* reaction Rh(cod)(Cp)* → Rh(cyclo[CH2CH2CHCHCH2CHCHCH])(Cp)* + H* on Rh(111), cod: 1,5-cyclooctadiene: RPBE//rev-vdW-DF2 (remark: this method puts whole depositions too far uphill; a bond is so stretched that an adsorbate may be little more than its pieces) ΔE_rxn (species adsorbed separately) -0.27 eV